Calculated properties

With rVV10, we obtain for Ga$_{\mathrm{Zn}}$ (site 2 of 2) in MgHg$_3$Zn$_2$O$_6$ (P3m1) (1 in 6) an energy of substitution of -1.53 eV.